At the DFT-LDA level, C3 Ge5 Si4 (Pm) (sheared by +3.6% between the [001] and [010] axes) shows a density of states within about 0.4 eV of the Fermi level of 0.098 states/eV per atom. At the DFT (r2SCAN) level, B4 Ru1 U1 (Cmmm) (+3% [001] uniaxial strain) shows a density of states within about 0.4 eV of the Fermi level of 0.871 states/eV per atom, an energy relative to the unstrained cell of 9.989 meV/atom and a uniaxial stress, positive in tension of 10.40 GPa. According to rev-vdW-DF2, Pt5 Se6 Te4 (P-3m1) has a density of states within about 0.4 eV of the Fermi level of 0.360 states/eV per atom. According to HLE17, HfTi3Sn2 (P3m1) has a density of states within about 0.4 eV of the Fermi level of 0.952 states/eV per atom. At the DFT (PBEsol) level, Al5 Fe4 Ga1 (P4/mmm) (↑↓↑↓ spin stacking of (100) planes) shows a density of states within about 0.4 eV of the Fermi level of 0.862 states/eV per atom, a largest spin moment on one atom of 0.671 μB and an energy relative to the ferromagnetic start of 12.28 meV per Fe atom. At the BEEF-vdW level, La6 O2 Sn3 (I4/mmm) ((001)-plane biaxial strain: +1.6%) shows a density of states within about 0.4 eV of the Fermi level of 0.648 states/eV per atom, an energy relative to the unstrained cell of 4.973 meV/atom and a mean in-plane stress, positive in tension of 1.643 GPa. At the vdW-DF3-opt1 level, C1 Sn1 Ta1 Zr1 (P-3m1) shows a density of states within about 0.4 eV of the Fermi level of 0.403 states/eV per atom. At the DFT (r2SCAN) level, Co5 Mo3 (P4/mmm) shows a density of states within about 0.4 eV of the Fermi level of 0.730 states/eV per atom, a spin polarisation near the Fermi level of -22.20 % and a largest spin moment on one atom of 1.897 μB. At the optPBE-vdW level, Ba1 Ca1 Sn2 Zn2 (Imm2) (at 1 GPa) shows a density of states within about 0.4 eV of the Fermi level of 0.316 states/eV per atom. According to hybrid DFT (HSE06), RhCo3Ni2Pt6 (I4/mmm) has a density of states within about 0.4 eV of the Fermi level of 0.397 states/eV per atom, a spin polarisation near the Fermi level of -34.08 % and a largest spin moment on one atom of 2.523 μB. At the DFT (PBEsol) level, Au1 Bi2 Ni9 (P4/mmm) shows a density of states within about 0.4 eV of the Fermi level of 1.210 states/eV per atom, a spin polarisation near the Fermi level of -13.81 % and a largest spin moment on one atom of 0.341 μB. According to hybrid DFT (HSE06), La2 Sc1 Te1 (Cmme) has a density of states within about 0.4 eV of the Fermi level of 0.885 states/eV per atom. At the DFT-LDA level, Cu3Au-type PtNi<sub>3</sub> (ferromagnetic) shows a density of states within about 0.4 eV of the Fermi level of 1.639 states/eV per atom, a spin polarisation near the Fermi level of -39.90 % and a largest spin moment on one atom of 0.610 μB. At the DFT (r2SCAN) level, Ba6 Cr3 O14 (P3) shows a density of states within about 0.4 eV of the Fermi level of 0.326 states/eV per atom, a spin polarisation near the Fermi level of 98.96 % and a largest spin moment on one atom of 1.246 μB. At the HSE12s level, Co3 Sc2 Si1 (P6<sub>3</sub>/mmc) shows a density of states within about 0.4 eV of the Fermi level of 0.373 states/eV per atom. At the DFT (PBEsol) level, Tl2YBiS4 (Imma) shows a density of states within about 0.4 eV of the Fermi level of 0.272 states/eV per atom and an energy relative to the P2/m order with 46% unlike pairs of 116.5 meV/atom. At the rev-vdW-DF2 level, Ni4 Si6 Y1 (I-42m) (constrained to the YRu<sub>4</sub>Si<sub>6</sub> lattice) shows a density of states within about 0.4 eV of the Fermi level of 0.476 states/eV per atom. According to TM, Au7 Ta5 (C2/m) has a density of states within about 0.4 eV of the Fermi level of 0.705 states/eV per atom. According to v2-sregTM, Pt1 S4 Te4 Ti3 (P2/m) has a density of states within about 0.4 eV of the Fermi level of 0.461 states/eV per atom. According to mTASK, α-Ti<sub>3</sub>C<sub>2</sub>Si (at 1.5 GPa) has a density of states within about 0.4 eV of the Fermi level of 0.275 states/eV per atom. At the MS1 level, Hf4GaS8 (F-43m) shows a density of states within about 0.4 eV of the Fermi level of 0.393 states/eV per atom. At the DFT (r2SCAN) level, Au2 Ge7 La4 Ni6 Si1 (I-42m) ((001)-plane biaxial strain: -1%) shows a density of states within about 0.4 eV of the Fermi level of 0.525 states/eV per atom, an energy relative to the unstrained cell of 1.893 meV/atom and a mean in-plane stress, positive in tension of -1.629 GPa. At the DFT (r2SCAN) level, AgCu8In3 (R3m) shows a density of states within about 0.4 eV of the Fermi level of 0.358 states/eV per atom. According to DFT (r2SCAN), Co1 Nb4 P1 (P4/mcc) has a density of states within about 0.4 eV of the Fermi level of 0.810 states/eV per atom.